Compound, Symmetry, Method, Remark, Net moment [μB/atom]
CaTiO3, R-3, HSE, -, 0.00
Hf2TaC3, C2/m, r²SCAN, -, 0.00
LuSb15Br48, Cm, HSE06+D3, -, 0.00
triplite-type Co2(PO4)F, C2/c, r2SCAN+U, -, 0.00
SbAs3Te6, Cm, GGA-PBEsol, -, 0.00
Li23AgMn4Cl32, C2/m, r2SCAN+U, the magnetic order is undecided, 0.00
BaErAgSe3, Cmcm, r2SCAN+rVV10, 4f moments left out, 0.00
Lu2Be2SiO7, P-421m, r2SCAN+rVV10, -, 0.00